DFT results

aqueous [Ag(C3H3N2)2]⁻ ion, linear, singlet, ligand bound by 2 ring N; ligand, in any protonation state: imidazole
functional: ωB97M-V/SMD//B3LYP-D4 with 12 explicit outer waters
net IAO charge on the outer-sphere waters: -0.34 e

[Ru(C2H4NO2)2(H2O)2] species in an aqueous medium, octahedral, singlet, ligand bound by 2 amine N and 2 carboxyl O; ligand, in any protonation state: glycinate
functional: ωB97M-V/SMD//B3LYP-D4 with 12 explicit outer waters
net IAO charge on the outer-sphere waters: -0.11 e

[Fe(C3H4N2)2(H2O)4]2+ cation in aqueous media, octahedral, quintet, ligand bound by 2 ring N, protonated at ring N ×2; ligand, in any protonation state: imidazole
functional: ωB97M-V/SMD//B3LYP-D4 with 12 explicit outer waters
net IAO charge on the outer-sphere waters: 0.45 e

aqueous [CrO2(C6H7O7)(OH)], tetrahedral, singlet, ligand bound by 1 alcohol O, protonated at carboxyl O ×3; ligand, in any protonation state: citrate
functional: ωB97M-V/SMD//B3LYP-D4 with 12 explicit outer waters
net IAO charge on the outer-sphere waters: 0.22 e

complex ion [Ru(NH3)5(H2O)2]⁴⁺ dissolved in water, capped trigonal prismatic shape, total spin S = 0
functional: ωB97M-V/SMD//B3LYP-D4 with 12 explicit outer waters
net IAO charge on the outer-sphere waters: 0.73 e